Simulation summary

Q: What does WC give for monoclinic BaMoSe3W2 [#11]?
A: The electronic density of states near the Fermi level (within about 0.4 eV) is 0.434 states/eV per atom.

Task: estimate the HSE12s result for monoclinic C2CrMo2N4Nb3 [#8].
Answer: electronic density of states near the Fermi level (within about 0.4 eV) 0.231 states/eV per atom

Task: estimate the GGA-PBEsol result for V2GeO6 [C2/m] (no spin).
Answer: electronic density of states near the Fermi level (within about 0.4 eV) 0.743 states/eV per atom and ΔE with respect to the FM-initialized state 55.86 meV per V atom

Task: estimate the r²SCAN result for SiPd2 [I4/mmm].
Answer: electronic density of states near the Fermi level (within about 0.4 eV) 0.320 states/eV per atom

Q: What does SCAN+rVV10 give for orthorhombic B3In3N4P2 [#38] (15 GPa)?
A: The electronic density of states near the Fermi level (within about 0.4 eV) is 0.193 states/eV per atom.

Q: What does r²SCAN give for TaCo6Ge5 [Cmmm]?
A: The electronic density of states near the Fermi level (within about 0.4 eV) is 0.371 states/eV per atom, the spin polarization around the Fermi energy is 41.43 % and the largest local spin magnetic moment μ_spin is 1.192 μ_B.

Task: estimate the r²SCAN-L result for Ga3Al3N5P [Pmm2] (-0.5% uniaxial strain along [010]) (remark: doubtful: the average over energy may be far from the value at the Fermi level itself, and can even change the other way).
Answer: electronic density of states near the Fermi level (within about 0.4 eV) 0.034 states/eV per atom

Q: What does GGA-PBEsol give for rhombohedral B2InN7Sc4 [#166] (4.5 GPa)?
A: The electronic density of states near the Fermi level (within about 0.4 eV) is 0.102 states/eV per atom.